r2SCAN meta-GGA predicts that rhombohedral Mg₃La₂Li(20-25) (#166) has a specific surface energy of 0.88 J/m2.

r2SCAN meta-GGA predicts that tetragonal TeO(100) (#131) (remark: perhaps lowered by a distortion) has a specific surface energy of 0.00 J/m2.

r2SCAN meta-GGA gives tetragonal WPbO₄(001) a specific surface energy of 0.35 J/m2.

r2SCAN meta-GGA predicts that monoclinic Zr₂Y₂N₃(31-1) (#12) has a specific surface energy of 1.30 J/m2.

r2SCAN meta-GGA predicts that rhombohedral WScN₃(11-26) (#161) has a specific surface energy of 1.66 J/m2.

r2SCAN+rVV10 gives hexagonal ordered MgTe₀.₅Se₀.₅(11-28) (#194) a specific surface energy of 0.58 J/m2.

r2SCAN meta-GGA gives the (001) surface of KCu3AuTe2 (P4/nmm) a specific surface energy of 0.28 J/m2.

r2SCAN meta-GGA gives the (111) surface of TiRe2Al (Fm-3m) a specific surface energy of 2.22 J/m2.

r2SCAN+D4 gives rhombohedral PtSeS(0001) (#160) a specific surface energy of 0.18 J/m2.

r2SCAN meta-GGA predicts that the (100) surface of BaSrMgIrO6 (F-43m) (remark: may be polar) has a specific surface energy of 1.31 J/m2.

r2SCAN meta-GGA predicts that tetragonal AlGaTeO₆(100) (#102) has a specific surface energy of 1.54 J/m2.

r2SCAN+rVV10 predicts that orthorhombic InTlCs₂As₂(130) (#72) (remark: may be polar) has a specific surface energy of 0.29 J/m2.